Compound & Space group & System & Method & Remark & Result \\
\hline
zinc-blende BN & - & nitrogen–boron divacancy, charge +1, spin 1/2, about Cs symmetry & PBEsol on HSE06 geometries & - & spin population summed over all B atoms 0.02 electrons; spin population summed over all N atoms 0.98 electrons \\
wurtzite GaN & P63mc & B on Ga's site, charge +1, spin 1/2, about C3v symmetry & PBEsol on HSE06 geometries & - & spin population summed over all B atoms 0.00 electrons; spin population summed over all Ga atoms 0.00 electrons; spin population summed over all N atoms 1.00 electrons \\
diamond cubic Si & - & defect pair of a substitutional gallium impurity and a substitutional boron impurity, charge -1, spin 1/2, about C3v symmetry & PBEsol on HSE06 geometries & probably depends on the cell's size & spin population summed over all B atoms 0.13 electrons; spin population summed over all Ga atoms 0.06 electrons; spin population summed over all Si atoms 0.81 electrons \\
4H-SiC & - & defect pair of a fluorine dopant on a carbon site and a boron dopant on a carbon site, 4H polytype, charge +1, spin 1/2, on the quasi-cubic site of C and the quasi-cubic site of C, about C1 symmetry & hybrid DFT (HSE06) & this charge is never the stable one & spin population summed over all B atoms 0.01 electrons; spin population summed over all C atoms 0.20 electrons; spin population summed over all F atoms 0.12 electrons; spin population summed over all Si atoms 0.67 electrons \\
beta-Si3N4 & P63/m & B on Si's site, charge 0, spin 1/2, about Cs symmetry & r²SCAN on HSE06 geometries & - & spin population summed over all B atoms -0.01 electrons; spin population summed over all N atoms 1.02 electrons; spin population summed over all Si atoms -0.01 electrons \\
α-quartz SiO2 & - & defect pair of a hydrogen interstitial and a boron dopant on a silicon site, charge +1, spin 1/2, about C1 symmetry & PBEsol on HSE06 geometries & HSE06, which gave the structure, may spread the hole too far & spin population summed over all B atoms -0.01 electrons; spin population summed over all H atoms 0.00 electrons; spin population summed over all O atoms 1.02 electrons; spin population summed over all Si atoms -0.01 electrons \\
alpha-quartz GeO2 & P3_121, trigonal & boron dopant on a germanium site, charge +1, spin 1, about C1 symmetry & hybrid DFT (HSE06) & a lower, rearranged state exists & spin population summed over all B atoms -0.04 electrons; spin population summed over all Ge atoms -0.02 electrons; spin population summed over all O atoms 2.06 electrons \\
monoclinic HfO2 & P21/c & interstitial B, charge +2, spin 1/2, about C1 symmetry & PBEsol on HSE06 geometries & this charge is never the stable one & spin population summed over all B atoms 0.44 electrons; spin population summed over all Hf atoms 0.20 electrons; spin population summed over all O atoms 0.36 electrons \\
C & Fd-3m & B on C's site next to a vacancy of C, charge -1, spin 1, about C3v symmetry & hybrid DFT (HSE06) & - & spin population summed over all B atoms -0.08 electrons; spin population summed over all C atoms 2.08 electrons \\
hafnon (HfSiO4) & - & boron dopant on a silicon site, charge 0, spin 1/2, about Cs symmetry & DD-PBE0 on HSE06 geometries & - & spin population summed over all B atoms -0.01 electrons; spin population summed over all Hf atoms -0.02 electrons; spin population summed over all O atoms 1.03 electrons; spin population summed over all Si atoms 0.00 electrons \\